Computed values

## Y₃Ru₂Zn₄ intermetallic in C2/m, #12
r²SCAN results
shortest Y–neighbor distance in the first coordination shell: 2.865 angstrom
longest Y–X distance (X = first-shell neighbor): 3.781 angstrom

## Y8Te3 in C2/m
r²SCAN results
shortest Y–neighbor distance in the first coordination shell: 3.113 angstrom
longest Y–X distance (X = first-shell neighbor): 4.180 angstrom

## Pb2YNbO6 in C2/m
HSE results
shortest Y–neighbor distance in the first coordination shell: 2.245 angstrom
longest Y–X distance (X = first-shell neighbor): 2.256 angstrom

## Pu2C3-type diyttrium tricarbide, uniaxial [110] strain of -1%
r²SCAN results
remark: doubtful: the cells may differ in a second way, such as a distortion that only some of them made, so their differences needn't come from the stated change
shortest Y–neighbor distance in the first coordination shell: 2.469 angstrom

## Y₄Co₂Sn₅ intermetallic in C2/m, #12
r²SCAN results
shortest Y–neighbor distance in the first coordination shell: 3.044 angstrom
longest Y–X distance (X = first-shell neighbor): 3.933 angstrom

## YCoNi₃Sn₆ intermetallic in Cm, #8
r²SCAN results
shortest Y–neighbor distance in the first coordination shell: 3.117 angstrom
longest Y–X distance (X = first-shell neighbor): 3.685 angstrom

## X2 phase yttrium oxyorthosilicate
r²SCAN results
shortest Y–neighbor distance in the first coordination shell: 2.208 angstrom
longest Y–X distance (X = first-shell neighbor): 2.619 angstrom

## Ge₂O₁₂Y₅ in C2/m, #12
r²SCAN results
shortest Y–neighbor distance in the first coordination shell: 2.271 angstrom
longest Y–X distance (X = first-shell neighbor): 2.366 angstrom